Computed values

At the r²SCAN level, a neutral Pd vacancy in ScPd6Bi (Fm-3m) (Pd-rich) shows an E_form of 1.27 eV.
According to r²SCAN, the neutral oxygen vacancy in BaCuSi2O6 (Han purple) (I4_1/acd) (O-rich) has an E_form of 4.88 eV.
At the r2SCAN+rVV10 level, a neutral In vacancy in PbInTe2 (R-3m) (In-rich) shows an E_form of 0.53 eV.
At the r²SCAN level, the neutral nitrogen vacancy in Sc3HfTa2N6 (Cmcm) (N-rich) shows an E_form of 3.74 eV.
According to r²SCAN, the neutral copper vacancy in La2Cu2Ag (P4/mbm) (Cu-rich) has an E_form of 0.32 eV.
At the r2SCAN+U level, the neutral oxygen vacancy in ludwigite-type Ni5SnO4(BO3)2 (Pnma) (O-rich) shows an E_form of 4.52 eV.
According to r2SCAN+rVV10, the neutral germanium vacancy in Tl2BeGeTe4 (I-42m) (Ge-rich) has an E_form of 1.70 eV.
At the r²SCAN level, the neutral cobalt vacancy in Fe2Co3Ge (P-3m1) (Co-rich) shows an E_form of 0.73 eV.
According to r2SCAN+rVV10, a neutral Cd vacancy in Mg2CdZnSe4 (I-42m) (Cd-rich) has an E_form of 4.21 eV.
According to r²SCAN, the neutral lead vacancy in Pb5Zr2Ti3O15 (PZT 40/60) (Pmm2) (Pb-rich) has an E_form of 3.69 eV.
At the r2SCAN+rVV10 level, the neutral selenium vacancy in ordered BaTe0.5Se1.5 (Immm) (Se-rich) shows an E_form of 0.92 eV.
At the r²SCAN level, the neutral holmium vacancy in half-Heusler HoPtSb (Ho-rich) shows an E_form of 4.21 eV.